According to r2SCAN meta-GGA, SrPd<sub>2</sub>PtAs (space group P4/nmm) has a bulk modulus of 109 GPa.